Simulation summary

HISS gives the nitrogen-vacancy–hydrogen complex near the interface of Si3N4-capped polar GaN (1.2 Å into the amorphous Si3N4 from interface 1, the Ga face, (0001), of GaN against Si3N4) (remark: one site in one model; shallow levels aren't counted; the passivant doesn't stay bonded at the defect) a stable charge with the Fermi level at the VBM of GaN of 2 e and a stable charge with the Fermi level at the CBM of GaN of 0.00 e. HSE predicts that an Al-vacancy defect near the interface of pseudomorphically strained Al0.5Ga0.5N on GaN(0001) (1.6 Å into the Al0.5Ga0.5N from interface 1, the Ga face, (0001), of GaN against Al0.5Ga0.5N, at a site bonded to 4 N) (remark: one site in one model; shallow levels aren't counted; the defect moves or rebonds away from this site) has a stable charge with the Fermi level at the VBM of GaN of 3 e and a stable charge with the Fermi level at the CBM of GaN of -3 e.